WAlO₄ (C2/m, #12) / HSE06 / calculated smallest direct gap: 2.39 eV / calculated fundamental gap including spin–orbit effects: 2.33 eV